- InGa2N2As (P3m1, No. 156), +3.6% isotropic strain within the (10-10) plane: r2SCAN lattice parameter c 9.167 Å, ρ 5.829 g/cm³, nearest-neighbor distance averaged over all atoms 2.067 Å, minimum distance from N to its nearest neighbors 1.960 Å, longest N bond length in the first coordination shell 2.210 Å, strain component in the direction normal to (10-10) -2.752 %
- Al6N5P (P31m, No. 157): DD-PBE0 calculated lowest direct bandgap 4.607 eV
- Cd2SeTe (I-42d, No. 122): Stillinger-Weber (force field) softest optical mode frequency at q = 0 (negative if unstable) 82.38 1/cm
- Pt2Cu2Al (I4/mmm, No. 139): PBEsol bulk elastic modulus 203 GPa
- BaTaNbO6 (Cm, No. 8), uniaxially strained by +0.75% along [001]: r2SCAN+SOC energy relative to the unstrained structure 0.340 meV per atom, σ (uniaxial, tension positive) 0.914 GPa
- GeCu2O4 (Fddd, No. 70), +2% isotropic strain within the (110) plane: PBEsol+DMFT maximum PM-phase persistent d-shell moment 0.855 μB, max. d-shell μ_inst 0.940 μB
- Au3Sn (Pmmn, No. 59): PET-OMAD-S (machine-learned potential) formation energy from the elements -0.1 eV atom⁻¹
- V2Al (Cmcm, No. 63): SCAN+rVV10 DOS within ~0.2 eV of E_F 0.835 states/eV per atom
- Sr4PbSe5 (I4/m, No. 87): mBEEF cell volume per atom 31 Å^3/atom
- InGaAl2P4 (Cm, No. 8), -3% isotropic strain within the (001) plane: PBEsol static dielectric constant ε_0 12
- Au2Se (P-3m1, No. 164): PBEsol+SOC calculated band gap 0.0 eV
- PdNi2AgSn2 (Cmmm, No. 65): PET-OMat-S (machine-learned potential) softest optical mode frequency at q = 0 (negative if unstable) 31.02 1/cm